First-principles data

Q: What does r2SCAN give for CLiNS in Pnma?
A: The theoretical band gap is 3.96 eV.

Q: What does vdW-DF2 give for SrCaPd2P2 in Pmm2?
A: The energy of formation is -1.02 eV per atom.